Calculated properties

According to WC, the (100) Ga<sub>2</sub>Ni<sub>2</sub>Ca surface (No. 129) (slab thickness = 4.1 Å) has a surface energy γ of 1.25 J/m².
According to MS1, a neutral Hf vacancy (site 2 of 2) in GaHf<sub>2</sub>C (No. 160) (28-atom simulation cell) has a DOS within ~0.4 eV of E<sub>F</sub> of 0.425 states/eV per atom.